DFT results

AuRbCs3I2Cl (No. 6)
functional: AM05
remark: doubtful: it includes the strain energy of another functional's geometry
ΔEf: -1.3 eV per atom